Calculated properties

We ran PBEsol on Be2Zn3CdSe2Te4 (C2) (-1% uniaxial strain along [100]) and found that its strain energy per atom is 0.376 meV per atom and its stress along the uniaxial loading direction (positive for tension) is -0.479 GPa.